{"formula": "orthorhombic Si2N2O", "sg": "Cmc2_1", "case": "Bi_Si, 1 in 12", "xc": "PBE", "substitution energy E_sub [eV]": 7.1}
{"formula": "orthorhombic TaNbO5", "sg": "Pmc2_1", "case": "Cl_O (next to 1 Nb and 2 Ta), 1 in 20", "xc": "PBEsol", "substitution energy E_sub [eV]": 2.9}